Hf₂PdAg (No. 123) by DFT-PBEsol -> ρ 12.91 g cm⁻³, mean nearest-neighbour (NN) spacing 2.857 Å, cell parameter a 3.269 Å, lattice parameter c 6.879 Å, mean Hf-site bond distance (CN = 14) 3.072 Å
Ni₅Ag₃ (No. 65) by MVS -> total magnetic moment per atom 0.39 Bohr magnetons per atom
CuAlF₆ (No. 148) by r2SCAN+D3(BJ)-ATM -> formation energy from the elements -2.74 eV per atom
TaRhPtPd (I-4m2) by DFT-PBEsol -> bulk resistivity at room temperature 17.1 μΩ·cm
ZrNbAlC (No. 187) by SevenNet-0 (machine-learned potential) -> bulk modulus 140 GPa
In₄Al₃As₂Sb₅ (No. 160), +3% uniaxial deformation along [0001], cell otherwise fixed by DFT-r2SCAN -> strain energy 8.520 meV atom⁻¹, applied uniaxial stress (σ > 0 for tension) 2.887 GPa
Mg₃Mn₃Se₄Te₂ (No. 156), biaxially strained by +2% in the (0001) plane by DFT-r2SCAN (remark: not the ground state) -> frequency of the lowest Γ-point optical mode (negative values denote imaginary frequencies) 25.10 cm⁻¹
Sr4Zn (I4/mmm) by DFT-PBEsol -> cell volume per atom 41.8 Å³/atom
Cs₂Mg₂SnTe₄ (No. 12) by DFT-PBEsol -> bulk modulus 21 GPa
HfZr₄TaN₆ (No. 156) by DFT-PBEsol -> bulk resistivity at room temperature 29.0 μΩ·cm
Ga2SbTe4 (I4/m) by GAM -> cell volume per atom 38.2 Å³/atom
CdHgZn₂Te₃Se (No. 8) by DFT-PBEsol (remark: doubtful: the gap is so narrow that the bands may be inverted) -> average electron effective mass 0.03 m_0
La₆As₂SbP₃ (No. 12) by DFT-PBEsol -> S-wave velocity of the polycrystalline material 2.653 km/s, Debye characteristic temperature from elastic data 287.7 K
MgNbZn₂ (No. 225) by DFT-r2SCAN -> ρ 6.364 g cm⁻³, mean nearest-neighbour (NN) spacing 2.760 Å, cell parameter a 6.373 Å, mean Nb-site bond distance (CN = 8) 2.760 Å
ZnNi2In (P63/mmc) by SevenNet-0 (machine-learned potential) -> shear modulus (VRH average) 32.16 GPa, E_VRH 88.61 GPa, C11 171.1 GPa, C12 111.9 GPa, C13 91.61 GPa, C33 157.5 GPa
La₂EuCaMg₂ (No. 139) by DFT-HSE06 -> formation energy from the elements -0.08 eV per atom